| Compound | Case | Method | Remark | Harmonic wavenumber (intensity-weighted mean) [cm-1] | Harmonic wavenumber with D in place of H [cm-1] |
|---|---|---|---|---|---|
| α-cristobalite SiO2(101) with 4.9 single silanols per nm² | band of the umbrella of CH3 bonded to N (mixed with the antisymmetric deformation of CH3 bonded to N; 7 modes per cell) at the reacting site after the step Hf-O-H* + Zr(NMe2)4 → Hf-O-Zr(NMe2)3* + HNMe2 (earlier: HfCl4 binds at O-H and loses Cl as HCl, then H2O replaces the grafted group's Cl with OH, releasing HCl (three times)), 1.6 nm² cell | r2SCAN+rVV10 | such values missed their lab check in r2SCAN+rVV10; the product may have lower forms | 1443 | 1075 |